C14 Cr2Ti (P63/mmc); rev-vdW-DF2; compression modulus 206 GPa [observed: bulk modulus = 159 GPa (C14)]